DFT results

Formula & Functional & Remark & Result \\
\hline
amorphous oxide of indium, gallium and zinc, metal atomic ratio 1:1:2 & hybrid DFT (HSE06) & a learned potential made the glass & share of the lowest empty state on In 18 %; share of the lowest empty state on Ga 9 %; share of the lowest empty state on Zn 23 %; share of the lowest empty state on O 50 % \\
amorphous ternary In-W-O oxide, In:W = 14:1 by atom count & hybrid DFT (HSE06) & a learned potential made the glass; not checked against measurements & share of the lowest empty state on In 46 %; share of the lowest empty state on W 1 %; share of the lowest empty state on O 53 % \\